{"formula": "Ir₃ZnGa₂", "sg": "P4/mmm, No. 123", "xc": "MACE-MPA-0 (machine-learned potential)", "E_f [eV/atom]": -0.37}
{"formula": "Ag2CdSiSSe3", "sg": "Cm", "xc": "PBEsol", "transverse elastic wave velocity in the polycrystal [km s⁻¹]": 1.723, "Debye temperature from elastic constants [K]": 200.6}